First-principles data

vacancy-compensated Mg-doped ZrO₂ in the antipolar Pbca structure, 3.12% Mg on cation sites, 1.56% V_O on O sites, clamped to the polar phase's (001) plane at +3% biaxial strain, in its own lowest orientation, one quasi-random Zr31MgO63 cell by r2SCAN+rVV10 (remark: not checked against measurements) => shortest edge length of the pseudo-cubic unit cell 4.911 Å, pseudocubic lattice parameter bpc, with apc ≤ bpc ≤ cpc 5.210 Å, longest pseudocubic lattice parameter 5.419 Å
alpha-quartz silicon(IV) oxide, interstitial H atom complexed with O-site N, charge -1, spin 1/2, about C1 symmetry, nucleus: Si with 4 O at 1.66 to 1.70 Å, 2.29 Å from the atom with the most spin by DD-PBE0 on HSE06 geometries (remark: this charge is never the stable one; the isotropic part lacks core polarization) => Si-29 contact hyperfine constant -606 MHz, axial component b of the ²⁹Si hyperfine tensor (A∥ = a + 2b) -33.7 MHz
dissociation of surface-bound cyclo[CH₂CH₂CH₂CH₂CH₂CH₂] into cyclo[CH₂CH₂CH₂CH₂CH₂CH]* and H* on Al₃Ti(110) terminated by Al by RPBE//rev-vdW-DF2 => transition-state energy referenced to the vapor-phase reactant 2.11 eV
gaseous Zn(acac)2(C2H4), acac: acetylacetonato by PBE0-D3(BJ) => μ 0.12 D, HOMO energy level -6.60 eV, calculated HOMO–LUMO gap 5.36 eV, ZPE correction to the electronic energy 729.2 kJ mol⁻¹, S° at T = 298 K 661 J/(mol K), ω of the strongest IR band (harmonic) 1646 cm-1
aqueous reaction Si(NHSiH₃)(NH₂)₂-NHSiH₃ + F⁻ (Si–N cleavage, SiN_x cluster model), 3 further explicit waters, etchant at 1 mol/L, associative path by ωB97M-V/SMD//B3LYP-D4 (remark: this method missed its lab check; ωB97M-V's Si-N barriers are far below those from measured etch rates) => ΔG‡ component at 25 °C from the electronic energy in vacuum -16.4 kJ mol⁻¹, continuum solvation term of the activation Gibbs energy ΔG‡ at 25 °C 25.7 kJ mol⁻¹, ΔZPE‡ at 25 °C 9.6 kJ mol⁻¹, ΔH_therm contribution to ΔG‡(25 °C) -4.3 kJ mol⁻¹, -TΔS term in the Gibbs free energy barrier at 25 °C 65.4 kJ mol⁻¹
zero-bias MIM junction of FE Hf₀.₅Zr₀.₅O₂(001) (Pca2_1) with Rh(111) on both sides, 8 cation planes thick, ordered alloy, fcc Rh strained to fit the film, abrupt single-domain model, polarization counted from cubic fluorite by LDA on r2SCAN+rVV10 geometries (remark: the same calculation in r2SCAN+rVV10 missed its lab check; the electrode is strained by up to 5.4%; includes any change in the interface's bonding) => n-type SBH difference between polarization states (away from minus toward the electrode) -0.23 eV
surface reaction NbBr₅* + SiI₃* ⟶ NbBr₄* + SiBrI₃* on the Si-terminated NbSi₂(101̄2) slab by harmonic transition-state theory on rev-vdW-DF2 (remark: this method missed its lab check on barriers; further bonds break past the saddle) => log10 of the site-normalized forward rate constant in s⁻¹ at unit coverages, 200 °C 1.8, log10 of the site-normalized forward rate constant in s⁻¹ at unit coverages, 300 °C 3.7, log10 of the site-normalized forward rate constant in s⁻¹ at unit coverages, 400 °C 5.0, log₁₀(k_−1/s⁻¹), reverse step, per site with θ = 1 for each reacting adsorbate, T = 300 °C 8.0
p(2×2) buckled-dimer reconstruction of clean Si(100), etch step XeF2(g) → 2 F (each on 1 Si) + Xe (near the surface, with no covalent bond to it) (XeF2 breaking its Xe-F bond), 1.18 nm² cell by r2SCAN+rVV10 (remark: not checked against measurements) => ΔE (separated reactants → product) -8.44 eV
hexafluorobutadiene adsorbed on AlN(0001), with NH2 on three in four of the top Al atoms and NH3 on the rest, coverage 1.00 per nm², intact by r2SCAN+rVV10 (remark: the slab has an unscreened polarization field; at best metastable, as a reacted form is lower in r2SCAN+rVV10) => min. nonbonded d(C···H), C in adsorbate, H in surface 2.72 Å
wurtzite zinc monoxide (P6₃mc), Zn monovacancy complexed with Zn-site Sn, charge +1, spin 1/2, about C1 symmetry, nucleus: Zn with 4 O at 1.94 to 2.00 Å, 2.0 Å from the atom with the most spin by DD-PBE0 on HSE06 geometries (remark: the isotropic part lacks core polarization) => isotropic part of the zinc-67 hyperfine coupling -20.1 MHz, Zn-67 anisotropic HFCC A_dip (A∥ = A_iso + 2A_dip) -2.00 MHz
B19 MoRh (Pmma), r2SCAN structure, axes b < a < c by HSE (remark: the lattice has imaginary phonons at 295 K in one or more functionals) => average Fermi velocity 7.47 ×10⁵ m/s
cubic diamond (carbon), substitutional Mg dopant complexed with a substitutional As dopant, in its lowest form at each charge by r²SCAN => minimum eigenvalue of the elastic dipole tensor P(q = -1), electron chemical potential at the VBM (positive for a defect that expands the host) 35.4 eV, middle of the three eigenvalues of the elastic dipole P, charge state q = -1, Fermi level pinned at the VBM, P > 0 for expansion 67.5 eV, most positive principal value of the elastic dipole tensor for charge state -1, Fermi level pinned at the VBM (positive for an expansive defect) 67.5 eV